{"compound": "B(OEt)3 adsorbed on α-cristobalite SiO2(101) with 4.9 single silanols per nm²", "system": "associative (non-dissociative) adsorption at 0.61 nm⁻²", "method": "r2SCAN+rVV10", "surface deformation energy [eV]": 0.23, "adsorbate strain energy (distortion/interaction analysis) [eV]": 0.08, "interaction term of the adsorption energy, with adsorbate and surface in their deformed geometries [eV]": -1.36, "non-local van der Waals contribution to the adsorption energy [eV]": -0.41}
{"compound": "diamond cubic Si", "space_group": "Fd-3m", "system": "substitutional B atom complexed with a substitutional Zn atom, charge 0, spin 1/2, about Cs symmetry, nucleus: Si with 4 Si at 2.35 to 2.37 Å, 2.35 Å from the atom with the most spin, mean of 2 alike", "method": "HSE06 hybrid DFT", "remark": "the ground state is unsure; probably depends on the cell's size", "net spin within the atom's Voronoi cell [electrons]": 0.038, "s-projected spin magnetization within the atom's PAW sphere [electrons]": 0.001, "p-orbital spin population in the atom's PAW sphere [electrons]": 0.014, "integrated d spin density inside the atomic PAW sphere [electrons]": 0.003}
{"compound": "gaseous GaBr3", "system": "name: gallium tribromide", "method": "binary-encounter-Bethe (BEB) theory on Hartree-Fock orbitals with an ωB97M-V threshold", "remark": "not checked against measurements", "total ionization cross section at an incident electron energy of 100 eV [Å²]": 13.0, "total ionization cross section at an incident electron energy of 200 eV [Å²]": 9.99, "total ionization cross section at an incident electron energy of 500 eV [Å²]": 5.83, "total ionization cross section at an incident electron energy of 1000 eV [Å²]": 3.56}
{"compound": "bare (001) surface of C54-TiSi2", "system": "surface Ti atom (bonded to 8 Si, and to Cl and Zr of the adsorbate; level with the adsorbate-free surface's top heavy atom; one of 2 alike) beside intact adsorbed ZrCl4, at a coverage of 0.64/nm²", "method": "r2SCAN ΔSCF on r2SCAN+rVV10 geometries", "remark": "its lab check passed, but had no case like this; the thin slab distorts; the surface is metastable, as it has a lower form; partly dissociated, with a bond stretched by over 18%", "binding energy offset of the titanium 2p3/2 photoemission peak from the substrate's own peak [eV]": 0.61, "initial-state Ti 2p3/2 chemical shift referenced to the substrate signal [eV]": 0.91, "core-hole screening contribution to the Ti 2p3/2 BE shift relative to the substrate signal [eV]": -0.30}
{"compound": "amorphous Ga-Zn oxide (Ga:Zn = 1:1)", "system": "Zn atom (bonded to 4 O; 2.59 Å from the defect) at interstitial H (charge -1; as a hydroxyl; nearest metals Zn at 2.5 Å, Ga at 2.6 Å, Zn at 2.6 Å, Zn at 2.6 Å and Zn at 2.6 Å)", "method": "r2SCAN meta-GGA", "remark": "such values missed their lab check; a learned potential made the glass; it may ionize in a larger cell; metals trap two of the electrons, and in HSE06 such forms are almost never as stable as charge +1; includes a lasting rearrangement of the glass", "nuclear quadrupole coupling constant C_Q of ⁶⁷Zn [MHz]": -24.8, "EFG asymmetry parameter η": 0.38}
{"compound": "bilayer of α-In2Se3-type Ga2S3 (fourfold side down) in AbBcA BcCaB stacking", "system": "stacking written from the bottom layer up, anion sites capitalized", "method": "rev-vdW-DF2", "remark": "not checked against measurements", "electrostatic potential difference (vacuum above minus vacuum below) [mV]": -2742.8, "rigid-layer shear mode frequency [1/cm]": 16.8, "rigid-layer breathing mode frequency [1/cm]": 28.0}
{"compound": "HfO2 in the tetragonal P42/nmc structure with Mg replacing 6.25% of the cations, charge-balanced by vacancies on 3.12% of the O sites", "system": "εxx = εyy = +2% referred to the polar phase's (001) plane, this phase's own lowest-energy orientation, one SQS realization, Hf30Mg2O62", "method": "r2SCAN+rVV10", "remark": "not checked against measurements; the tetragonal cell is distorted, and is tetragonal only on average", "shortest pseudocubic lattice parameter [angstrom]": 5.011, "middle pseudocubic lattice parameter [angstrom]": 5.124, "longest pseudocubic axis [angstrom]": 5.308}
{"compound": "first intermediate in the aqueous cleavage of the Ga-O bond of Ga(OH)2(H2O)-OSi(OH)3 (a cluster model of a silicate of Ga) by HF with H3O⁺", "system": "3 further explicit waters, etchant at 1 mol/L, its parts already together, a path on which the metal first binds the new group; at this point: with the bond whole and a new group other than water on the metal", "method": "B3LYP-D4/C-PCM", "d(Ga–O) for the bond to the leaving group [angstrom]": 1.833, "Ga-F bond length (entering group) [angstrom]": 1.816, "bond angle between the newly attached and departing groups [deg]": 126}
{"compound": "(0001) face of beta-Si3N4 carrying 6.0 NH2 sites and 6.0 NH sites per nm²", "system": "band of the N-H stretch of hydrogen-bonded NH bonded to two Si (2 modes per cell) at the reacting site after the step N-H* + SiMe2(NMe2)2 → N-SiMe2(NMe2)* + HNMe2, 1.5 nm² surface cell", "method": "GGA-PBEsol", "remark": "not checked against measurements; the product may have lower forms; rough, from few k-points", "IR band intensity per simulation cell (sum over both field directions parallel to the surface) [km/mol]": 1400}
{"compound": "a-In–Ga–Zn–O with cation ratio In:Ga:Zn = 10:1:1", "system": "In atom (bonded to 5 O; 2.60 Å from the defect) at interstitial H (charge -1; as a hydroxyl; nearest metals Zn at 2.3 Å, Ga at 2.4 Å, In at 2.6 Å, In at 2.6 Å and In at 2.9 Å)", "method": "r2SCAN meta-GGA", "remark": "such values missed their lab check, which had only other elements; a learned potential made the glass; it may ionize in a larger cell; metals trap two of the electrons, and in HSE06 such forms are almost never as stable as charge +1; includes a lasting rearrangement of the glass", "indium-115 quadrupolar coupling C_Q [MHz]": -167, "EFG asymmetry parameter η": 0.67}
{"compound": "Cu-for-Hf substitution in amorphous Hf41Si11N48", "system": "avg. over sites", "method": "RPBE on r2SCAN geometries", "remark": "not checked against measurements; a learned potential made the glass", "substitutional formation energy referenced to bulk Cu and bulk Hf [eV]": 2.70}
{"compound": "a-In–Ga–Zn–O with cation ratio In:Ga:Zn = 2:1:2", "system": "Ga atom (with a share of the trapped electrons; neighbours O at 1.87, 1.87 and 1.97 Å; nearest metal Zn at 2.55 Å; 1.53 Å from the defect) at an O vacancy (charge 0; the missing O was bonded to 1 In, 1 Ga and 1 Zn; nearest metals Ga at 1.5 Å, Zn at 1.6 Å, In at 2.2 Å, Zn at 3.3 Å and Zn at 3.4 Å)", "method": "r2SCAN meta-GGA", "remark": "such values missed their lab check; a learned potential made the glass", "nuclear quadrupole coupling constant C_Q of ⁷¹Ga [MHz]": 14.1, "EFG asymmetry parameter η": 0.34}